Computed values

- Ca2Hf3O8 (calcium hafnium oxide) [C2/m]: r²SCAN static dielectric constant 14.6
- chalcopyrite AgInS2 [I-42d]: r²SCANh static dielectric constant 9.0
- orthorhombic CaHfO3 [Pnma]: r²SCAN static dielectric constant 29.3
- CsNaTiO3 (cesium sodium titanium oxide) [Cmcm]: HSE static dielectric constant 10.9